PBEsol run on YSc3InN5 [Cm] finished: lattice constant a = 10.69 Å, b-axis lattice constant = 3.254 Å, c-axis length = 7.963 Å, crystal density = 5.601 g/cm^3, nearest-neighbor distance averaged over all atoms = 2.228 Å, ∠(a, c) of the conventional cell = 119.0 deg